3C-silicon carbide (F4̄3m, #216), Mg interstitial (Mgᵢ), q = +2, without phonon-carrier scattering
functional: PBEsol (partly with r2SCAN force constants) + T-matrix and Boltzmann transport
remark: the same calculation in r2SCAN missed its lab check on dopants that give free carriers; the defect's scattering is probably a little low; may not be converged in the phonon mesh
phononic thermal conductivity at 300 K with 1 × 10¹⁷ defects per cubic centimeter: 482 W/m-K
phonon thermal conductivity at 300 K and a defect density of 1 × 10¹⁸ cm⁻³: 474 W/m-K
lattice thermal conductivity at 300 K for a defect concentration of 1 × 10¹⁹ cm⁻³: 417 W/m-K
κ_latt(300 K) at a defect concentration of 1×10²⁰ cm⁻³: 257 W/m-K
300 K lattice thermal conductivity at a defect density of 1E21 cm-3: 119 W/m-K

beta-silicon nitride (P6₃/m, #176), substitutional Sb on the Si site (Sb_Si), defect charge -1, off-center Sb resembling an interstitial next to a vacancy, scattering by free carriers excluded, 1e20 defects per cm³, mean over crystal directions
functional: r2SCAN + T-matrix and Boltzmann transport
remark: this method missed its lab check on dopants that give free carriers; this method makes the pure crystal's conductivity far too high
lattice thermal conductivity at 300 K with defect scattering from the mass difference only: 84.5 W/m-K

β-gallium oxide (C2/m, #12), substitutional Be on the Ga site (Be_Ga), Ga tetrahedral site, q = -1, defect density 1e20 cm⁻³, without phonon–carrier scattering, orientation-averaged
functional: r2SCAN + T-matrix and Boltzmann transport
remark: this method missed its lab check on dopants that give free carriers; the change in the bonds probably reaches beyond the atoms calculated
lattice thermal conductivity at 300 K with defect scattering from the mass difference only: 17.9 W/m-K

indium gallium zinc oxide (R3m, #160), substitutional Sn on the Zn site (Sn_Zn), ordered host, defect charge +2, carrier scattering of phonons omitted, direction-averaged
functional: r2SCAN + T-matrix and Boltzmann transport
remark: this method missed its lab check on dopants that give free carriers; the defect's scattering is probably a little low; the real, disordered material conducts heat much less well
phononic thermal conductivity at 300 K with 1 × 10¹⁷ defects per cubic centimeter: 24.8 W/m-K
phonon thermal conductivity at 300 K and a defect density of 1 × 10¹⁸ cm⁻³: 24.7 W/m-K
lattice thermal conductivity at 300 K for a defect concentration of 1 × 10¹⁹ cm⁻³: 24.3 W/m-K
κ_latt(300 K) at a defect concentration of 1×10²⁰ cm⁻³: 21.6 W/m-K
300 K lattice thermal conductivity at a defect density of 1E21 cm-3: 13.8 W/m-K

diamond (carbon), substitutional Y (Y_C), 1×10²⁰ cm⁻³ of defects in the -1 charge state, neglecting phonon-carrier scattering
functional: PBEsol (partly with r2SCAN force constants) + T-matrix and Boltzmann transport
remark: the same calculation in r2SCAN missed its lab check on dopants that give free carriers; from a small supercell, whose images affect the defect strongly
lattice thermal conductivity at 300 K with defect scattering from the mass difference only: 568 W/m-K
LTC at 300 K with the defect modelled solely by changes in interatomic force constants: 480 W/m-K

α-Al2O3 (R-3c), interstitial As, charge +3, no free-carrier scattering, 1e20 defects/cm³, averaged over directions
functional: r2SCAN + T-matrix and Boltzmann transport
remark: this method missed its lab check on dopants that give free carriers; the defect's scattering is probably a little low
lattice contribution to thermal conductivity at 300 K including boundary scattering with L_b = 20 nm: 9.23 W/m-K
lattice contribution to thermal conductivity at 300 K including boundary scattering with L_b = 100 nm: 13.9 W/m-K
lattice contribution to thermal conductivity at 300 K including boundary scattering with L_b = 1000 nm: 20.7 W/m-K

wurtzite aluminum nitride (P6₃mc, #186), substitutional P on the Al site (P_Al), charge state +2, free-carrier scattering neglected, defect concentration 1 × 10²⁰ cm⁻³, directionally averaged
functional: PBEsol (partly with r2SCAN force constants) + T-matrix and Boltzmann transport
remark: the same calculation in r2SCAN missed its lab check on dopants that give free carriers
lattice thermal conductivity at 300 K with defect scattering from the mass difference only: 307 W/m-K

m-hafnium oxide, substitutional Si on the Hf site (Si_Hf), charge state -2, free-carrier scattering neglected, defect concentration 1 × 10²⁰ cm⁻³, directionally averaged
functional: HSE06 (partly with r2SCAN force constants) + T-matrix and Boltzmann transport
remark: the same calculation in r2SCAN missed its lab check on dopants that give free carriers; the host's anharmonic force constants fit less well than usual
lattice thermal conductivity at 300 K with defect scattering from the mass difference only: 12.2 W/m-K